DFT results

formula  space group  method  lowest optical phonon at the zone centre (negative if imaginary) [cm⁻¹]
AlB3N3P  Amm2  SevenNet-0 (machine-learned potential)  34.10